DFT results

When ZrVBr$_{6}$ in No. 162 (at p = 3 GPa) is calculated with r2SCAN+D3(BJ)-ATM, the volume is 26.5 Å³ per atom.
We ran HSE06 on TiRhPt in No. 194 and found that its bulk modulus is 241 GPa.